First-principles data

Q: What does PBEsol give for the band of the O-H stretch of weakly hydrogen-bonded OH bonded to Si (one mode per cell) at the reacting site after the step O-Hf(OMe)3* + H2S → O-Hf(OMe)2(SH)* + MeOH (earlier: Hf(OMe)4 monomer binds at O-H and loses OMe as MeOH) on low-cristobalite SiO₂(101) (single-silanol coverage: 4.9 nm⁻²) (1.6 nm² cell) (remark: not checked against measurements; the product may have lower forms; rough, from few k-points)?
A: The total in-plane IR intensity per cell (both components added) is 820 km/mol.

Task: estimate the harmonic transition-state theory on RPBE//rev-vdW-DF2 result for the reaction MoO2(acac)2* → MoO2(acac)* + acac* on Mo(321) precovered with 16.2 B per nm² (1.67 nm² cell, acac: acetylacetonate) (remark: the barrier may be too high, as the path starts above the reactants' lowest state; may be too fast, as any rise to the separated fragments isn't counted).
Answer: log10 of the rate constant of the forward reaction in s⁻¹ at 200 °C -5.0, log10 of the rate constant of the forward reaction in s⁻¹ at 300 °C -2.0, log10 of the rate constant of the forward reaction in s⁻¹ at 400 °C 0.2 and log10 of the reaction probability per incident gas molecule at 300 °C -11.7

Q: What does r²SCAN give for a freestanding [110]-oriented nanowire, 1.21 nm in diameter, of OsAl in Pm3̄m (36 atoms per repeat, as Al18Os18, 300 K, current along the wire) (remark: not checked against measurements; magnetic here, unlike the bulk, perhaps spuriously; functionals differ widely on its moments)?
A: The G_ball is 4.64 G₀, the ballistic conductance per unit cross-sectional area is 0.314 ×10¹⁵ S/m², the ballistic conductance per area normalized to the bulk value is 0.231, the conductivity normalised by its bulk value at the same constant τ is 0.0886 and the G↑/(G↑ + G↓) in the ballistic limit (↑ = majority spin) is 39 %.

Q: What does r²SCAN give for mode I cleavage on (101) in HfO₂ in P2₁/c (baddeleyite structure, axes a < b < c, β = 100°, cut between atomic planes 1.10 Å apart, with O outermost on both sides)?
A: The rigid decohesion energy at an opening of 1.05 Å is 3.247 J m⁻², the rigid decohesion energy at an opening of 1.4 Å is 4.058 J m⁻², the rigid decohesion energy at an opening of 1.9 Å is 4.769 J m⁻², the rigid decohesion energy at an opening of 2.6 Å is 5.235 J m⁻², the rigid decohesion energy at an opening of 3.6 Å is 5.452 J m⁻² and the rigid separation energy in the large-separation limit is 5.521 J m⁻².

Q: What does transition-state theory with Eckart tunneling on ωB97M-V//ωB97X-D3(BJ) give for the gas-phase protolysis Mo(CH2CHCH2)Cp(CO)2 + CH3CH(CH3)OH → Mo(CH3CH(CH3)O)Cp(CO)2 + CH3CHCH2 (remark: this method missed its lab check on rates)?
A: The log10 of the reaction efficiency k/k_coll at 100 °C in the high-pressure limit is -18.9, the log10 of the reaction efficiency k/k_coll at 200 °C in the high-pressure limit is -16.3, the log10 of the reaction efficiency k/k_coll at 300 °C in the high-pressure limit is -14.6 and the log10 of the reaction efficiency k/k_coll at 400 °C in the high-pressure limit is -13.4.

Task: estimate the optB86b-vdW result for monolayer MgBr₂ sliding on monolayer SnSe₂ from the antiparallel AbC AcB to the antiparallel AbC BaC configuration (sites lettered from the bottom, anions in capitals, strained to a common lattice) (remark: not checked against measurements; sensitive to the choice of valence shells).
Answer: E_b in AbC AcB stacking 16.99 meV/Å², activation energy for interlayer sliding from AbC AcB stacking 13.25 meV per unit cell, ΔE_b/A for sliding out of AbC AcB stacking 1.044 meV/Å², activation energy for interlayer sliding from AbC BaC stacking 11.91 meV per unit cell and max. interlayer shear stress τ_max leaving AbC AcB stacking order 231 MPa

Task: estimate the ωB97M-V/SMD//B3LYP-D4 result for the second transition state for Si-N bond cleavage in the silicon nitride cluster model Si(NH₂)₂(OH)-NHSiH₃ by H₃PO₄ in water (6 further explicit waters, etchant at 1 mol/L, associative path; at this point: 2 H transfers).
Answer: Wiberg bond index of the Si–N bond to the leaving group 0.74, partial charge on the central Si from IAO population analysis 1.76 e and leaving-nitrogen IAO charge -1.16 e

Q: What does LC-ωPBE-D3(BJ)/SMD//B3LYP-D4 give for the Si–N bond-breaking reaction of Si(NH₂)₃-NHSiH₃ (a cluster representing silicon nitride) with HF and H₃PO₄ in water (3 further explicit waters, etchant at 1 mol/L, its parts already together, an alternative to the lowest path found, associative path) (remark: this method missed its lab check; the vibrations don't confirm a saddle; ωB97M-V's Si-N barriers are far below those from measured etch rates)?
A: The free energy of activation ΔG_act (25 °C, max. rise from reactants or any prior minimum) is 49.6 kJ mol⁻¹.

Task: estimate the LDA result for polar orthorhombic ZrO₂ (S.G. 29, Pca21), 3.12% O site vacancies, uncompensated (clamped to the polar phase's (001) plane at -2% biaxial strain, in its own lowest orientation, Zr32O62 cell) (remark: not checked against measurements).
Answer: ΔE relative to the polar Pca2_1 film -20.4 meV per formula unit

Task: estimate the ωB97M-V/SMD//B3LYP-D4 result for the first transition state in the aqueous oxidation of the Si-Si bond of SiF3-SiF3 (a cluster model of silicon) by H2O2 (3 further explicit waters, etchant at 1 mol/L, multistep oxidation; at this point: Si-O forms).
Answer: WBI of the Si–Si bond to the leaving group 0.83, partial charge on the central Si from IAO population analysis 1.61 e and leaving-silicon IAO charge 1.61 e

Task: estimate the r²SCAN result for the Y(Sc) defect in Al₃Sc in Pm3̄m (rich limits set by the pure elements or spontaneous vacancies, ignoring other compounds) (remark: not checked against measurements).
Answer: Y impurity formation energy in the Al-rich limit, referenced to bulk Y -1.65 eV and Y impurity formation energy in the Sc-rich limit, referenced to bulk Y 0.32 eV

Q: What does ωB97M-V//ωB97X-D3(BJ) give for the product complex of the gas-phase abstraction Co(tmeda)Cl2 + OH → Co(CH3N(CH3)CH2CHN(CH3)CH3)Cl2 + H2O (triplet; tmeda: tetramethylethylenediamine) (remark: not checked against measurements; spin-contaminated)?
A: The enthalpy change from the free reactants at 298 K is -148.9 kJ mol⁻¹.